DFT-r2SCAN run on ZnGa₂SeS₃ in P1, No. 1 finished: effective mass of the hole polaron = 0.95 mₑ
DFT-r2SCAN run on Ca₂MgPt₃ in R3̄m, No. 166 finished: EFG tensor eigenvalue V_zz for Pt = 31.9 ×10²¹ V/m², η of the EFG at Pt = 0.93
HSE06 with spin–orbit coupling run on SrLuCuS₃ in Cmcm, No. 63, p-type carriers finished: thermoelectric power (TEP) at 600 K with doping of 1e+18 per cubic centimetre = 648 μV K⁻¹, thermoelectric power (TEP) at 600 K with doping of 1e+19 per cubic centimetre = 450 μV K⁻¹, thermoelectric power (TEP) at 600 K with doping of 1e+20 per cubic centimetre = 260 μV K⁻¹, thermoelectric power (TEP) at 600 K with doping of 1e+21 per cubic centimetre = 108 μV K⁻¹
DFT-r2SCAN run on amorphous AlScO3 on 4H-SiC (remark: a learned potential made the glass) finished: density of the insulating layer = 3.316 g/cc, insulator's high-frequency relative permittivity ε_∞ = 3.418
r2SCAN+rVV10 and r2SCAN run on Mg₄Te₃Se in R3m, No. 160 finished: hole Fröhlich coupling constant = 1.48, polaronic binding energy of a hole = 56 meV, effective mass of the hole polaron = 1.8 mₑ
r2SCAN+rVV10 with HSE06 band edges run on cubic PbS (110)/cubic Y₂O₃ (110) stack (remark: this method missed its lab check) finished: CBO (PbS relative to Y₂O₃) = -3.06 eV
DFT-r2SCAN run on TaCoRuIr in Pmmm, No. 47, iridium-193 Mössbauer spectra finished: Ir quadrupole splitting = 1.72 mm/s, EFG tensor eigenvalue V_zz for Ir = 10.9 ×10²¹ V/m², η of the EFG at Ir = 0.40
r2SCAN+rVV10 run on K₂MgPaS₄ in P2/m, No. 10 finished: mean atomic volume = 24.9 A^3/atom
r2SCAN with spin–orbit coupling run on TiCoRhCu in Pmmm finished: m_orb(Ti) for M ∥ b = -0.012 Bohr magnetons
r2SCAN with HSE06 band edges run on zinc monoxide (ZnO), manganese interstitial defect (Mnᵢ) (remark: further charges may be stable) finished: transition level ε(4+/3+) measured from the VBM = 0.29 eV, transition level ε(3+/2+) measured from the VBM = 0.67 eV
r2SCAN with spin–orbit coupling run on CrMnGa in I4mm, No. 107 finished: magnetocrystalline anisotropy constant = 0.046 MJ/m³, E_MCA = 0.0061 meV per magnetic atom
r2SCAN and r2SCAN+rVV10 run on silver aluminium diselenide (AgAlSe₂) in P4̄m2, No. 115 (remark: signs depend on the cell's orientation) finished: electro-optical coefficient r13 = 0.42 pm/V